1. gaseous WClBr4, name: tetrabromochlorotungsten: G0W0@ωB97X-D3(BJ)//ωB97X-D3(BJ) (remark: not checked against measurements) binding energy of occupied level 13 (counted from the highest, with levels of like energy grouped) 13.8 eV, binding energy of occupied level 14 (counted from the highest, with levels of like energy grouped) 13.8 eV, binding energy of occupied level 15 (counted from the highest, with levels of like energy grouped) 13.8 eV, binding energy of occupied level 16 (counted from the highest, with levels of like energy grouped) 15.0 eV, binding energy of occupied level 17 (counted from the highest, with levels of like energy grouped) 23.8 eV, binding energy of occupied level 18 (counted from the highest, with levels of like energy grouped) 24.5 eV
2. (1̄11)-oriented monoclinic ZrO₂ after surface hydroxylation (4.5 × 10¹⁴ OH/cm² in bridging sites), C atom (bonded to 3 H and O) of intact adsorbed Hf(MeCp)2Me(OMe), coverage 0.75 per nm²: HSE06 ΔSCF on r²SCAN+rVV10 geometries (remark: not checked against measurements) core-level C 1s binding-energy shift (relative to C bonded to 3 H and O in gaseous Hf(MeCp)2Me(OMe)) -0.95 eV
3. (001)-oriented monoclinic HfO₂ after surface hydroxylation (7.6 × 10¹⁴ OH/cm² in bridging sites), Cl atom (bonded to Mo, and to Hf of the surface; accepting an H bond from O) of intact adsorbed MoO2Cl2, coverage 0.95 per nm²: PBEsol ΔSCF on r²SCAN+rVV10 geometries (remark: its lab check passed, but had no case like this) core-level Cl 2p3/2 binding energy (from the vacuum level of the adsorbate-free surface, calibrated to one measured line) 203.55 eV
4. amorphous oxide with a metal composition of In:Ga:Zn = 3:2:1, O atom (bonded to 2 In and 1 Ga; 1.54 Å from the defect) at interstitial H (charge -1; as a hydroxyl; nearest metals Ga at 2.4 Å, Ga at 2.5 Å, Zn at 2.5 Å, In at 2.7 Å and In at 2.7 Å): r2SCAN meta-GGA (remark: such values missed their lab check; a learned potential made the glass; it may ionize in a larger cell; metals trap two of the electrons, and in HSE06 such forms are almost never as stable as charge +1) quadrupole coupling C_Q of ¹⁷O 3.96 MHz, field-gradient asymmetry η 0.48
5. aqueous redox couple [Cu(C₆H₁₂NO₄)(H₂O)₂]⁺/[Cu(C₆H₁₂NO₄)(H₂O)], written as [Cu(C₆H₁₂NO₄)(H₂O)₂]⁺ + e⁻ ⇌ [Cu(C₆H₁₂NO₄)(H₂O)] + H₂O, ligand, in any protonation state: bicinate: ωB97M-V/SMD//B3LYP-D4 with 12 explicit outer waters (remark: the method's mean absolute error on like measurements is 0.19 V) standard reduction potential vs SHE -0.28 V
6. reaction CuI* → Cu* + I* on Al/Cu-terminated θ-CuAl2(101): r²SCAN+rVV10//rev-vdW-DF2 (remark: this method puts whole depositions too far uphill) reaction energy (each species adsorbed separately) -0.11 eV
7. reaction Al(CH3CH(CH2)CH3)2(Me-amd)* → Al(CH3CH(CH2)CH3)2* + Me-amd* on Al-terminated NiAl(100), Me-amd: N,N'-dimethylacetamidinate: harmonic transition-state theory on RPBE//rev-vdW-DF2 log10 of the forward rate constant in s⁻¹ (200 °C) 11.9, log10 of the forward rate constant in s⁻¹ (300 °C) 12.3, log10 of the forward rate constant in s⁻¹ (400 °C) 12.6, log10 of the backward rate constant in s⁻¹ (300 °C, per site at unit coverages) 5.8, log10 of the reaction probability per collision from the gas (300 °C) -4.1
8. W2N (I41/amd), free-standing 0.64 nm thick (100) film, 3 atomic layers: PBEsol + non-self-consistent spin-orbit coupling on rescaled r²SCAN geometries density of states at the Fermi level 0.734 states/(eV atom)